r2SCAN meta-GGA predicts that ordered Ba0.8Sr0.2O2 in #87 has an E_f of -2.08 eV atom⁻¹.
r2SCAN, without spin-orbit coupling, at 300 K predicts that Ag16Cd7PdSi8Se24S8 in Cm has an electron density-of-states effective mass of 0.62 m₀ and a hole DOS mass of 1.66 m₀.